1. Al3As3Bi2In2 (Imm2), cell parameters taken from In2Al3As3Sb2: HSE06 calculated band gap 0.43 eV
2. potassium calcium lead oxide (K2CaPbO4) (P2/m): r²SCAN calculated band gap 1.69 eV
3. intermetallic Ti2IrCu5 (C222): r²SCAN calculated band gap 0.00 eV
4. HfSn2S4Se2 (Cm), -1.2% biaxial strain in the (001) plane: PBEsol0 calculated band gap 1.72 eV